DFT results

Compound & Space group & System & Functional & Remark & Energy of formation [eV] \\
\hline
ScInSi2O7 & C2, no. 5 & V_O^{0} (site 2 of 4), 33-atom host supercell, chemical potentials taken from the elemental phases & DFT-r2SCAN & - & 5.40 \\
potassium lutetium sulfide & R-3m, no. 166 & V_K^{0}, 28-atom host supercell, chemical potentials taken from the elemental phases & DFT-PBE & - & 3.02 \\
wurtzite cadmium telluride & - & V_Te^{0}, 36-atom supercell, Cd-rich conditions & DFT-PBE & - & 1.76 \\
TlSbPBr & R3m & neutral Sb vacancy, 28-atom cell, from the pure elements & DFT-PBE & doubtful: it includes the strain energy of another functional's geometry & 1.42 \\
trigonal tellurium & P3221, no. 154 & Cu_i^{0}, 27-atom host supercell, chemical potentials taken from the elemental phases & DFT (LDA) & doubtful: it includes the strain energy of another functional's geometry & 0.73 \\
ordered Sn0.5Si0.5O2 & Cmmm, no. 65 & V_Sn^{0}, 24-atom supercell at +2% (001) epitaxial strain ({001} in tetragonal indexing), pure-element chemical potentials & DFT-r2SCAN & doubtful: it includes the strain energy of another functional's geometry & 10.66 \\
ordered Mg0.5Hg0.5Se0.5Te0.5 & R3m, no. 160 & H_i^{0}, 28-atom host supercell, chemical potentials taken from the elemental phases & MACE-MPA-0+D3(BJ) (machine-learned potential) & - & 0.84 \\
LaAgF4 & R-3m, no. 166 & F_i^{0}, 24-atom host supercell, chemical potentials taken from the elemental phases & DFT-PBEsol & - & -1.84 \\
Pb4C3Ge & P-4m2, no. 115 & C_Pb^{0} (next to 2 C), 32-atom host supercell, chemical potentials taken from the elemental phases & PET-OMAD-S (machine-learned potential) & - & -1.01 \\
ordered Hf0.6Zr0.4N & R-3m, no. 166 & V_N^{0} (site 2 of 3), 30-atom host supercell, chemical potentials taken from the elemental phases & r2SCAN+SOC & doubtful: it includes the strain energy of another functional's geometry & 3.52 \\
GaAlO3 & Cm, no. 8 & O_i^{0}, 30-atom host supercell, chemical potentials taken from the elemental phases & SevenNet-0 (machine-learned potential) & - & 2.12 \\
RuIr2Si6 & P-3m1, no. 164 & Ru_Si^{0} (next to 4 Ir), 36-atom host supercell, chemical potentials taken from the elemental phases & PET-MAD-S 1.6 (machine-learned potential) & doubtful: it relaxed to a cell whose proportions differ from the given one's by over 8% & 1.36 \\
ordered WS0.5Se1.5 & P-6m2, no. 187 & Se_S^{0}, 36-atom host supercell, chemical potentials taken from the elemental phases & DFT (LDA) & doubtful: it includes the strain energy of another functional's geometry & 0.81 \\
MgCdZn3Se5 & Imm2 & neutral Se vacancy (site 5 of 5), 30-atom cell, from the pure elements & DFT-PBEsol & - & 3.31 \\
RuGe & Pm-3m, no. 221 & Ge_Ru^{0}, 32-atom supercell, Ru-rich conditions & DFT (LDA) & doubtful: it includes the strain energy of another functional's geometry & 3.17 \\
Be5ZnO6 & Cm, no. 8 & O_i^{0}, 36-atom host supercell, chemical potentials taken from the elemental phases & PBEsol+D3 & doubtful: it includes the strain energy of another functional's geometry & 2.39 \\
ordered W0.5Mo0.5Si2 & P2, no. 3 & V_W^{0} (site 2 of 3), 36-atom host supercell, chemical potentials taken from the elemental phases & PET-MAD-S 1.6 (machine-learned potential) & - & 2.12 \\
NaAg2Br2I & P3m1, no. 156 & Ag_i^{0}, 24-atom host supercell, chemical potentials taken from the elemental phases & PBE+D3(BJ) & doubtful: it includes the strain energy of another functional's geometry & 2.07 \\
Ga2PSb & R3m & neutral Ga-on-P antisite, 28-atom cell, from the pure elements & MACE-MPA-0 (machine-learned potential) & - & 0.90 \\
Sr2TlAsI2 & P-6m2 & neutral As-on-Tl antisite, under +0.75% of biaxial strain in the (0001) plane (on the ordered crystal's own axes), 24-atom cell, from the pure elements & SevenNet-l3i5 (machine-learned potential) & - & 2.44 \\
ordered Ga0.4Al0.6As0.2Sb0.8 & Cm, no. 8 & V_Sb^{0} (site 2 of 4), 30-atom host supercell, chemical potentials taken from the elemental phases & DFT-PBE & doubtful: it includes the strain energy of another functional's geometry & 2.22 \\
In2SbBi & P4mm & neutral F interstitial, 32-atom cell, from the pure elements & PET-MAD-S 1.6 (machine-learned potential) & doubtful: it includes the strain energy of another functional's geometry & -2.58 \\
SnSi2Ge3 & P3m1 & neutral Sn-on-Si antisite (site 2 of 2), 24-atom cell, from the pure elements & DFT-r2SCAN & - & 0.10 \\
niobium dioxide & I41/a, no. 88 & H_i^{0}, 24-atom supercell, Nb-rich conditions & DFT (LDA) & doubtful: it includes the strain energy of another functional's geometry & 0.55 \\
ordered Mg0.25Zn0.75O & P3m1, no. 156 & V_Zn^{0} (site 1 of 3), 32-atom host supercell, chemical potentials taken from the elemental phases & DFT-PBE & - & 5.35 \\
PtPdTe2Se2 & Pm, no. 6 & Pt_Se^{0} (next to 1 Pd and 2 Pt), 24-atom host supercell, chemical potentials taken from the elemental phases & MACE-MPA-0 (machine-learned potential) & - & 0.53 \\
L10 NiPt & P4/mmm, no. 123 & V_Pt^{0}, 32-atom supercell, Pt-rich conditions & MACE-MPA-0 (machine-learned potential) & - & 1.66 \\
ditungsten boride & I4/mcm, no. 140 & N_i^{0}, 24-atom supercell, B-rich conditions & SevenNet-l3i5 (machine-learned potential) & - & 1.65 \\
NaZnAs & P4/nmm, no. 129 & As_Zn^{0}, biaxially strained by +2.25% in the (001) plane, supercell of 24 atoms, pure-element chemical potentials & PET-OMat-S (machine-learned potential) & - & 1.76 \\
LiIrAl2 & Fm-3m & neutral Ir vacancy, 32-atom cell, from the pure elements & rSCAN & doubtful: it includes the strain energy of another functional's geometry & 3.27 \\
PdZnAl4 & R-3m, no. 166 & Zn_Pd^{0}, 24-atom host supercell, chemical potentials taken from the elemental phases & DFT-r2SCAN & doubtful: it includes the strain energy of another functional's geometry & 2.10 \\
ordered InP0.5As0.5 & P-4m2, no. 115 & V_In^{0}, 32-atom host supercell, chemical potentials taken from the elemental phases & DFT-PBE & - & 3.73 \\